With DFT-PBEsol, we obtain for CrPd2Ag (P4/mmm) (remark: without LO-TO splitting) a highest zone-center phonon of 224 cm⁻¹. Calculations on C10H6O6 (C2/c, monoclinic) (at p = 4.5 GPa) with DD-PBE0 yield a calculated smallest direct gap of 3.906 eV.